Calculated properties

a-InGaZnO4 model prepared by cooling at 3 K/ps, Ga atom (bonded to 4 O; 2.61 Å from the defect) at an O vacancy (charge 0; the missing O was bonded to 2 Ga and 1 Zn; nearest metals Zn at 1.4 Å, Ga at 1.6 Å, Ga at 2.6 Å, Ga at 3.2 Å and Zn at 3.5 Å) by DFT-r2SCAN (remark: not checked against measurements; a learned potential made the glass; with the core hole its sign may differ) => Ga 1s BE shift (initial state only) vs. mean Ga BE of the defect-free film 0.12 eV, initial-state Ga 1s core-level shift (CLS) from the same atom's binding energy in the pristine structure -0.04 eV